When hcp Zn in P6₃/mmc, no. 194 (ε_biax = +1.5% in the (112̄0) plane) is calculated with PBEsol (remark: doubtful), the energy relative to the unstrained structure is 3.513 meV/atom. When GeSi3 in Fmm2 (-1% uniaxial strain along [100]) is calculated with Tersoff (force field), the energy relative to the unstrained structure is 1.158 meV/atom and the longitudinal stress in uniaxial tension (+) or compression (−) is -1.688 GPa.